methylated amorphous SiO2 with 2.8 × 10¹⁴ Si-CH3/cm² and 1.4 × 10¹⁴ OH/cm² (SiOCH model), reaction O-H* + HfCpCl3 → O-Hf(C5H5)Cl2* + HCl (HfCpCl3 = trichloro(cyclopentadienyl)hafnium), 10 Pa gas pressure, 1.45 nm² cell
functional: transition-state theory on rev-vdW-DF2//r²SCAN+rVV10
remark: this method missed its lab check on sticking probabilities; one patch of a glass that a learned potential made; the slab may have a lower form
Arrhenius Ea of the reaction from the adsorbed state at 250 °C: 0.25 eV
log k (base 10, k in s⁻¹) for the surface reaction from the adsorbed state at 250 °C: 10.4
common logarithm of the rate coefficient for the reverse process (per second) at 250 °C: 9.1
decadic logarithm of the reaction probability per incident molecule at 250 °C: -3.3

clean Cu(111), reaction [C6H5S]* + HfCl4 → Cl* + [C6H5S]HfCl3 at a full inhibitor layer of benzenethiol (bound by PhSH → C6H5S* + ½ H2; 5.4 per nm²), less one molecule per cell,, 10 Pa gas pressure, 1.48 nm² cell
functional: transition-state theory on optB88-vdW//r²SCAN+rVV10
remark: not checked against measurements; from a constrained structure, not a true saddle; the products lie above the transition state; the top may be a constrained point on the way into the layer; with estimated vibrations
Arrhenius Ea of the reaction from the adsorbed state at 250 °C: 1.13 eV
log k (base 10, k in s⁻¹) for the surface reaction from the adsorbed state at 250 °C: 1.9
decadic logarithm of the reaction probability per incident molecule at 250 °C: -11.4

amorphous Si3N4 with 4.3 NH2 and 4.3 NH per nm², carrying the product of Mo(C6H6)2 → Mo(C6H6)* + C6H6, reaction Mo(C6H6)* + H2 → MoH(C6H6·H)*, 10 Pa gas pressure, 1.16 nm² cell
functional: transition-state theory on HSE06-D3(BJ)//r²SCAN+rVV10
remark: not checked against measurements; a lower path may exist; includes a rearrangement of the surface; its edge-sharing tetrahedra may be unusually reactive; one patch of a glass that a learned potential made; the adsorbed molecule has a nearly broken bond; the precursor's own reaction is doubtful; the slab has a lower form; with estimated vibrations
Arrhenius Ea of the reaction from the adsorbed state at 250 °C: 0.84 eV
log k (base 10, k in s⁻¹) for the surface reaction from the adsorbed state at 250 °C: 4.5
base-10 logarithm of the per-site forward rate in s⁻¹ at 250 °C, assuming no reverse reaction: -4.5

clean TiN(100), reaction RuO4 → RuO2* + O* + O* (in which further bonds part too), 10 Pa gas pressure, 1.16 nm² cell
functional: transition-state theory on rev-vdW-DF2//r²SCAN+rVV10
remark: this method missed its lab check on sticking probabilities; a higher saddle may lie on the way; other bonds change too; the adsorbed molecule has a nearly broken bond
Arrhenius Ea of the reaction from the adsorbed state at 250 °C: 1.66 eV
log k (base 10, k in s⁻¹) for the surface reaction from the adsorbed state at 250 °C: -3.1
base-10 logarithm of the per-site forward rate in s⁻¹ at 250 °C, assuming no reverse reaction: -3.1

AlN(0001) with 3/4 ML NH2 and 1/4 ML NH3 on the top-layer Al atoms, reaction N-H* + Si(nPr)(OMe)3 → N-Si(nPr)(OMe)2* + MeOH (Si(nPr)(OMe)3 = trimethoxy(propyl)silane), 10 Pa gas pressure, 1.00 nm² cell
functional: transition-state theory on r²SCAN+rVV10
remark: this method missed its lab check on sticking probabilities; a higher saddle may lie on the way; the polar slab has an unscreened field
Arrhenius Ea of the reaction from the adsorbed state at 250 °C: 1.59 eV
log10(ν / s⁻¹) of the reaction out of the adsorbed state at 250 °C: 9.6
log k (base 10, k in s⁻¹) for the surface reaction from the adsorbed state at 250 °C: -5.8
common logarithm of the rate coefficient for the reverse process (per second) at 250 °C: 6.6
decadic logarithm of the reaction probability per incident molecule at 250 °C: -17.0

amorphous Al2O3 surface with an OH density of 7.2 nm⁻², reaction [C6H6N]* + MoCl5 → Cl* + [C6H6N]MoCl4 at a full inhibitor layer of aniline (bound by aniline + OH* → C6H6N* + H2O; 4.5 per nm²), less one molecule per cell,, 10 Pa gas pressure, 1.11 nm² cell
functional: transition-state theory on optB88-vdW//r²SCAN+rVV10
remark: not checked against measurements; from a constrained structure, not a true saddle; one patch of a glass that a learned potential made; the slab has a lower form; with estimated vibrations
Arrhenius Ea of the reaction from the adsorbed state at 400 °C: 0.39 eV
log k (base 10, k in s⁻¹) for the surface reaction from the adsorbed state at 400 °C: 7.4
decadic logarithm of the reaction probability per incident molecule at 400 °C: -3.9

clean Ru(0001), reaction AlMe2(OiPr) → AlMe(OiPr)* + Me* (AlMe2(OiPr) = isopropoxodimethylaluminium) at a full inhibitor layer of aniline (bound by aniline → C6H6N* + ½ H2; 1.9 per nm²), 10 Pa gas pressure, 1.57 nm² cell
functional: transition-state theory on rev-vdW-DF2//r²SCAN+rVV10
remark: not checked against measurements; with estimated vibrations
Arrhenius Ea of the reaction from the adsorbed state at 250 °C: 0.67 eV
log k (base 10, k in s⁻¹) for the surface reaction from the adsorbed state at 250 °C: 6.6
common logarithm of the rate coefficient for the reverse process (per second) at 250 °C: 10.7
base-10 logarithm of the per-site forward rate in s⁻¹ at 250 °C, assuming no reverse reaction: 4.3

amorphous TiO2 surface with an OH density of 4.1 nm⁻², reaction [C2H3O2]* + Hf(NMe2)4 → NMe2* + [C2H3O2]Hf(NMe2)3* (Hf(NMe2)4 = tetrakis(dimethylamido)hafnium) at a full inhibitor layer of acetic acid (bound by AcOH + OH* → C2H3O2* + H2O; 4.1 per nm²), 10 Pa gas pressure, 1.46 nm² cell
functional: transition-state theory on HSE06-D3(BJ)//r²SCAN+rVV10
remark: not checked against measurements; a higher saddle may lie on the way; an unconfirmed saddle; one patch of a glass that a learned potential made; with estimated vibrations
Arrhenius Ea of the reaction from the adsorbed state at 250 °C: 0.73 eV
log k (base 10, k in s⁻¹) for the surface reaction from the adsorbed state at 250 °C: 6.0
base-10 logarithm of the per-site forward rate in s⁻¹ at 250 °C, assuming no reverse reaction: -3.2

bare Mo(110), reaction Ti(NMe2)4 → C8H23N4Ti* + H* (by C-H scission; Ti(NMe2)4 = tetrakis(dimethylamido)titanium), 1.12 nm² cell, gas at 10 Pa
functional: transition-state theory on optB88-vdW//r²SCAN+rVV10
remark: r2SCAN+rVV10 missed its lab check on sticking probabilities
Arrhenius Ea of the reaction from the adsorbed state at 250 °C: 0.34 eV
log k (base 10, k in s⁻¹) for the surface reaction from the adsorbed state at 250 °C: 9.9
common logarithm of the rate coefficient for the reverse process (per second) at 250 °C: 1.4
decadic logarithm of the reaction probability per incident molecule at 250 °C: 0.0

4H-SiC(0001) slab with every top-layer silicon atom terminated by one OH group, reaction Ru(tmm)(CO)3 → Ru(tmm)(CO)2* + CO (Ru(tmm)(CO)3 = tricarbonyl(trimethylenemethane)ruthenium), 10 Pa gas pressure, 0.98 nm² cell
functional: transition-state theory on optB88-vdW//r²SCAN+rVV10
remark: r2SCAN+rVV10 missed its lab check on sticking probabilities; a higher saddle may lie on the way; on the hexagonally stacked one of this polytype's two terraces
Arrhenius Ea of the reaction from the adsorbed state at 250 °C: 1.74 eV
log k (base 10, k in s⁻¹) for the surface reaction from the adsorbed state at 250 °C: -3.5
decadic logarithm of the reaction probability per incident molecule at 250 °C: -15.8

clean W(110), reaction HCOOH → CHO2* + H* (by C-H scission), 10 Pa gas pressure, 1.13 nm² cell
functional: transition-state theory on r²SCAN+rVV10
remark: this method missed its lab check on sticking probabilities
Arrhenius Ea of the reaction from the adsorbed state at 250 °C: 0.36 eV
log10(ν / s⁻¹) of the reaction out of the adsorbed state at 250 °C: 13.8
log k (base 10, k in s⁻¹) for the surface reaction from the adsorbed state at 250 °C: 10.3
common logarithm of the rate coefficient for the reverse process (per second) at 250 °C: 3.8
decadic logarithm of the reaction probability per incident molecule at 250 °C: 0.0

Ge(100) (2×1) reconstructed surface with every dimer atom capped by one H, reaction Ge-H* + SiH2Cl2 → Ge-Cl* + SiH3Cl, 10 Pa gas pressure, 1.28 nm² cell
functional: transition-state theory on optB88-vdW//r²SCAN+rVV10
remark: r2SCAN+rVV10 missed its lab check on sticking probabilities
Arrhenius Ea of the reaction from the adsorbed state at 250 °C: 1.16 eV
log k (base 10, k in s⁻¹) for the surface reaction from the adsorbed state at 250 °C: 1.2
common logarithm of the rate coefficient for the reverse process (per second) at 250 °C: 1.7
decadic logarithm of the reaction probability per incident molecule at 250 °C: -12.0

amorphous Si2N2O with surface coverages of 1.7 nm⁻² for NH2, 3.4 nm⁻² for OH and 3.4 nm⁻² for NH, reaction Ru(tmm)(CO)3 → Ru(tmm)(CO)2* + CO (Ru(tmm)(CO)3 = tricarbonyl(trimethylenemethane)ruthenium), 10 Pa gas pressure, 1.18 nm² cell
functional: transition-state theory on HSE06-D3(BJ)//r²SCAN+rVV10
remark: r2SCAN+rVV10 missed its lab check on sticking probabilities; its edge-sharing tetrahedra may be unusually reactive; one patch of a glass that a learned potential made; the slab has a lower form; with estimated vibrations
Arrhenius Ea of the reaction from the adsorbed state at 250 °C: 1.72 eV
log k (base 10, k in s⁻¹) for the surface reaction from the adsorbed state at 250 °C: -3.2
common logarithm of the rate coefficient for the reverse process (per second) at 250 °C: 7.9
decadic logarithm of the reaction probability per incident molecule at 250 °C: -13.9

hydroxylated monoclinic ZrO2(-111) facet bearing 4.5 bridging OH groups per square nanometer, reaction O-H* + Hf(NMe2)4 → O-Hf(NMe2)3* + HNMe2 (Hf(NMe2)4 = tetrakis(dimethylamido)hafnium) at a full inhibitor layer of trimethoxy(propyl)silane (bound by Si(nPr)(OMe)3 + H* → SiC5H13O2* + CH4O; 2.3 per nm²), less one molecule per cell,, 10 Pa gas pressure, 1.33 nm² cell
functional: transition-state theory on ωB97M-V//r²SCAN+rVV10
remark: not checked against measurements; with estimated vibrations
Arrhenius Ea of the reaction from the adsorbed state at 250 °C: 0.34 eV
log k (base 10, k in s⁻¹) for the surface reaction from the adsorbed state at 250 °C: 9.8
common logarithm of the rate coefficient for the reverse process (per second) at 250 °C: 5.5
decadic logarithm of the reaction probability per incident molecule at 250 °C: 0.0

Cu2O(100) model of the Cu native oxide, with 5.6 bridging OH sites per nm², reaction Ru(tmm)(CO)3 → Ru(tmm)(CO)2* + CO (Ru(tmm)(CO)3 = tricarbonyl(trimethylenemethane)ruthenium) at a full inhibitor layer of (dimethylamino)trimethylsilane (bound by SiMe3(NMe2) + H* → SiC3H9* + C2H7N; 2.8 per nm²), less one molecule per cell,, 10 Pa gas pressure, 1.43 nm² cell
functional: transition-state theory on r²SCAN+rVV10
remark: not checked against measurements; with estimated vibrations
Arrhenius Ea of the reaction from the adsorbed state at 250 °C: 1.68 eV
log10(ν / s⁻¹) of the reaction out of the adsorbed state at 250 °C: 11.9
log k (base 10, k in s⁻¹) for the surface reaction from the adsorbed state at 250 °C: -4.3
common logarithm of the rate coefficient for the reverse process (per second) at 250 °C: 8.6
decadic logarithm of the reaction probability per incident molecule at 250 °C: -15.5

amorphous HfO2 surface with an OH density of 6.7 nm⁻², reaction Ru(tmm)(CO)3 → Ru(tmm)(CO)2* + CO (Ru(tmm)(CO)3 = tricarbonyl(trimethylenemethane)ruthenium) at a full inhibitor layer of 3-hexyne (bound by hexyne + H* → C6H11*; 2.5 per nm²), less one molecule per cell,, 10 Pa gas pressure, 1.19 nm² cell
functional: transition-state theory on optB88-vdW//r²SCAN+rVV10
remark: not checked against measurements; one patch of a glass that a learned potential made; with estimated vibrations
Arrhenius Ea of the reaction from the adsorbed state at 250 °C: 1.98 eV
log k (base 10, k in s⁻¹) for the surface reaction from the adsorbed state at 250 °C: -5.9
common logarithm of the rate coefficient for the reverse process (per second) at 250 °C: 11.4
decadic logarithm of the reaction probability per incident molecule at 250 °C: -14.8

Si(100) (2×1) reconstructed surface with every dimer atom capped by one H, reaction Si-H* + Si(nPr)(OMe)3 → Si-OMe* + SiH(nPr)(OMe)2 (Si(nPr)(OMe)3 = trimethoxy(propyl)silane), 10 Pa gas pressure, 1.18 nm² cell
functional: transition-state theory on HSE06-D3(BJ)//r²SCAN+rVV10
remark: r2SCAN+rVV10 missed its lab check on sticking probabilities
Arrhenius Ea of the reaction from the adsorbed state at 250 °C: 1.28 eV
log k (base 10, k in s⁻¹) for the surface reaction from the adsorbed state at 250 °C: -2.8
common logarithm of the rate coefficient for the reverse process (per second) at 250 °C: 1.7
decadic logarithm of the reaction probability per incident molecule at 250 °C: -15.6

bare TiC(100), reaction H2 → H* + H*, 1.21 nm² cell, gas at 10 Pa
functional: transition-state theory on rev-vdW-DF2//r²SCAN+rVV10
remark: r2SCAN+rVV10 missed its lab check on barriers
Arrhenius Ea of the reaction from the adsorbed state at 250 °C: 0.72 eV
log k (base 10, k in s⁻¹) for the surface reaction from the adsorbed state at 250 °C: 4.8
common logarithm of the rate coefficient for the reverse process (per second) at 250 °C: -1.8
base-10 logarithm of the per-site forward rate in s⁻¹ at 250 °C, assuming no reverse reaction: -3.8

amorphous Ta2O5 with 4.7 OH groups per square nanometer and the Mo(CO)5 adsorbate left when Mo(CO)6 reacts and CO leaves, reaction Mo(CO)5* + H2 → Mo(CO)5(H2) (which leaves the surface), 10 Pa gas pressure, 1.27 nm² cell
functional: transition-state theory on ωB97M-V//r²SCAN+rVV10
remark: not checked against measurements; one patch of a glass that a learned potential made; the slab has a lower form
Arrhenius Ea of the reaction from the adsorbed state at 250 °C: 0.72 eV
log k (base 10, k in s⁻¹) for the surface reaction from the adsorbed state at 250 °C: 5.8
common logarithm of the rate coefficient for the reverse process (per second) at 250 °C: 8.9
Arrhenius activation energy for desorption of the gaseous product at 250 °C: 0.67 eV
log10[k_des(product) (s⁻¹)] at 250 °C: 11.7
decadic logarithm of the reaction probability per incident molecule at 250 °C: -6.0